Simulation summary

crystal & case & method & remark & shortest distance from the molecule's Cl to the surface's Si [Å] & height of the precursor's Mo above the undisturbed layer's top heavy atom [Å] & net Bader charge of the adsorbed molecule [e] \\
\hline
non-crystalline SiO$_2$ with 4.1 surface OH groups per square nanometer & MoCl5 adsorbed on a full inhibitor layer of 2,2,6,6-tetramethyl-3,5-heptanedione (enol) (bound by Hthd + OH* → C11H19O2* + H2O; 1.4 per nm²), cell footprint 1.45 nm² & r²SCAN+rVV10 & one patch of a glass that a learned potential made; the reference layer relaxed to a lower form; the slab has a lower form & 3.56 & -0.9 & -0.01 \\